With r2SCANh, we obtain for Zn<sub>7</sub>Hg<sub>5</sub>S<sub>12</sub> (space group C2, #5) a V/N of 21.9 Å3/atom.

With HSE06, we obtain for HgSr<sub>2</sub>Ge (space group Fm-3m, #225) (temperature: 300) a lattice part of the thermal conductivity parallel to c at room temperature (Boltzmann transport theory, HSE06 hybrid DFT) of 0.88 W m⁻¹ K⁻¹.

With perturbation theory (r2SCAN), we obtain for MoSI (space group F-43m, #216) (temperature: 900, bands: hse06, carriers: electrons, doping: 19) an ion-clamped dielectric constant passed to AMSET of 8.5.

Calculations on Be<sub>3</sub>Ni<sub>2</sub>Si (space group R-3m, #166) with r2SCAN yield a total magnetic moment per atom of 0.00 μ_B/atom.

Calculations on braggite (Pt<sub>3</sub>PdS<sub>4</sub>) (temperature: 300) with Boltzmann equation in r2SCAN yield an average κ<sub>L</sub> (r2SCAN, 300 K) of 26.2 W m⁻¹ K⁻¹, a r2SCAN BTE phonon thermal conductivity κ<sub>ph</sub> in the direction of poorest heat conduction at room temperature of 25.39 W m⁻¹ K⁻¹, an anisotropy factor κ<sub>lat</sub>(max)/κ<sub>lat</sub>(min) at room temperature from the BTE with the r2SCAN meta-GGA of 1.10, a mean phonon Γ/ω at room temperature (r2SCAN BTE) of 0.21 % and an off-diagonal share of the lattice thermal conductivity at room temperature from r2SCAN Boltzmann transport of 0.40 %.

With r2SCAN, we obtain for DyNi₂B₂C (space group I4/mmm, #139) a V/N of 10.7 Å3/atom.

With r2SCAN, we obtain for ZnTi<sub>4</sub>C<sub>3</sub> (space group P6<sub>3</sub>/mmc, #194) a V/N of 12.0 Å3/atom.

Calculations on the (20-21) TaAu<sub>2</sub>CuTe<sub>4</sub> surface (space group P3<sub>1</sub>, #144) with r2SCAN (remark: may be polar) yield a γ<sub>surf</sub> of 0.42 J/m².

With r2SCAN+U, we obtain for Ni<sub>3</sub>Hg<sub>2</sub>TeO<sub>8</sub> (space group P4<sub>3</sub>32, #212) a calculated density of 7.98 g/cm3 and an energy above the convex hull of competing phases of 10 meV/atom.

Calculations on Ag2BeTe2 (space group Fdd2) with r2SCAN+rVV10 yield a total magnetic moment per atom of 0.00 μ_B/atom.

Calculations on SrHg4Cd (space group P-6) with r2SCAN yield a calculated density of 10.51 g/cm3, an energy above the convex hull of competing phases of 36 meV/atom, a cohesive energy E<sub>c</sub> of 1.08 eV atom⁻¹ and a DOS at E<sub>F</sub> of 0.35 per eV per atom.

Calculations on the (01-13) LaCa<sub>2</sub>N<sub>2</sub> surface (space group P-3m1, #164) with r2SCAN+rVV10 yield a γ<sub>surf</sub> of 0.69 J/m².

Calculations on the (10-11) Li<sub>7</sub>Si<sub>2</sub> surface (space group P-3m1, #164) with r2SCAN yield a γ<sub>surf</sub> of 0.76 J/m².

With G₀W₀@r2SCAN, we obtain for Al<sub>2</sub>HgAg<sub>2</sub> (space group I4/mmm, #139) a G0W0 electron lifetime at 2 eV of 11.4 fs, a λ<sub>IMFP</sub> of electrons at an energy of 2 eV (G0W0) of 13.2 nm, a λ<sub>IMFP</sub> of electrons at an energy of 5 eV (G0W0) of 3.7 nm, a G0W0 hole lifetime at 2 eV of 11.5 fs and a hole IMFP at 2 eV (G0W0) of 13.0 nm.

Calculations on the (110) surface of PbNb2O6 (space group Amm2) with r2SCAN+rVV10 yield a γ<sub>surf</sub> of 1.17 J/m².

Calculations on ZrCu<sub>2</sub>O<sub>4</sub> (space group I4<sub>1</sub>/a, #88) with r2SCAN+U yield a shear modulus μ of 84 GPa and a Young's modulus of 223 GPa.

Calculations on SnHfO<sub>4</sub> (space group Cmmm, #65) with r2SCAN yield a r2SCAN electronic dielectric constant of 4.18.

Calculations on Mg4CrS5 (space group C2/m) with r2SCAN yield a calculated band gap of 0.24 eV.

With Boltzmann equation in r2SCAN+rVV10, we obtain for Zr<sub>3</sub>Tl<sub>4</sub>Te<sub>8</sub> (space group P4<sub>1</sub>32, #213) (temperature: 300) a direction-averaged lattice thermal conductivity κ<sub>L</sub> at room temperature from dispersion-corrected r2SCAN of 0.42 W m⁻¹ K⁻¹, a r2SCAN BTE phonon thermal conductivity κ<sub>ph</sub> in the direction of poorest heat conduction at room temperature of 0.42 W m⁻¹ K⁻¹, an anisotropy factor κ<sub>lat</sub>(max)/κ<sub>lat</sub>(min) at room temperature from the BTE with the r2SCAN meta-GGA of 1.00, a mean phonon Γ/ω at room temperature (r2SCAN BTE) of 5.43 % and an off-diagonal share of the lattice thermal conductivity at room temperature from r2SCAN Boltzmann transport of 42.14 %.

Calculations on rhombohedral YOF with r2SCAN+rVV10 yield a total magnetic moment per atom of 0.00 μ_B/atom.

With r2SCAN+U, we obtain for TaTiO<sub>4</sub> (space group Cmmm, #65) a maximum atomic magnetic moment μ<sub>max</sub> of 0.69 Bohr magnetons and a spontaneous magnetization of 0.00 T.

With r2SCAN+rVV10, we obtain for SnHg<sub>2</sub>Ag<sub>3</sub>CsAs<sub>4</sub>Te<sub>2</sub>Se<sub>10</sub> (space group P1, #1) a compression modulus of 26 GPa.

Calculations on ilmenite MnCoO<sub>3</sub> with r2SCAN+U yield a compression modulus of 194 GPa.

With r2SCAN+U, we obtain for WBO<sub>3</sub> (space group P6<sub>3</sub>22, #182) a total magnetic moment per atom of 0.00 μ_B/atom.

Calculations on GaTaMn<sub>2</sub> (space group Fm-3m, #225) with r2SCAN yield a total magnetic moment per atom of 1.26 μ_B/atom.

With r2SCAN, we obtain for ordered inverse spinel Ga<sub>2</sub>MgO<sub>4</sub> (space group P4<sub>1</sub>22, #91) a V/N of 10.1 Å3/atom.

Calculations on Ta<sub>10</sub>Sb<sub>5</sub>As<sub>2</sub>Te (space group Pm, #6) with r2SCAN, intrinsic part, bands filled at 300 K yield a r2SCAN spin Hall conductivity with spin polarization parallel to the spin current of 160 ħ/e S/cm and a spin Hall conductivity σ<sub>SH</sub> from the r2SCAN meta-GGA of -792 ħ/e S/cm.

Calculations on CdZn<sub>2</sub>C<sub>3</sub>N<sub>6</sub> (space group F222, #22) with HSE06 yield a calculated band gap of 3.81 eV.

Calculations on ZnSi<sub>2</sub>PN<sub>5</sub> (space group Cmc2<sub>1</sub>, #36) with r2SCAN yield a total magnetic moment per atom of 0.00 μ_B/atom.

With r2SCAN+rVV10, we obtain for SF<sub>7</sub>B (space group Cmc2<sub>1</sub>, #36) a calculated density of 2.20 g/cm3, an energy above the convex hull of competing phases of 19 meV/atom and a cohesive energy E<sub>c</sub> of 4.10 eV atom⁻¹.

With Boltzmann equation in PET-MAD, on a structure that the potential relaxed and DFT didn't, we obtain for ZnPtO2 (space group P42/mmc) (temperature: 300) an average phonon thermal conductivity at room temperature from Boltzmann transport with an ML potential of 30.22 W m⁻¹ K⁻¹, a MLIP-BTE lattice thermal conductivity κ<sub>L</sub> in the best-conducting direction at room temperature of 37.59 W m⁻¹ K⁻¹, a smallest principal value of the MLIP-based BTE lattice thermal conductivity tensor at room temperature of 15.47 W m⁻¹ K⁻¹, a lattice thermal conductivity anisotropy ratio κ<sub>max</sub>/κ<sub>min</sub> at room temperature (BTE, machine-learned potential) of 2.43, an isotropic average of κ<sub>l</sub> at room temperature in the absence of isotopic disorder (MLFF-based Boltzmann transport calculation) of 31.58 W m⁻¹ K⁻¹ and a mean relative phonon linewidth at room temperature (BTE, machine-learning potential) of 0.48 %.

With r2SCAN, we obtain for BaGeSi (space group Pmn2<sub>1</sub>, #31) a calculated band gap of 0.92 eV.